Calculated properties

compound, symmetry, theory, result
Ge3C, "P-3m1, No. 164", HSE12s, bulk modulus 103 GPa
YSnAs2, "P4/mmm, No. 123", PBEsol, Debye temperature from elastic constants 275.7 K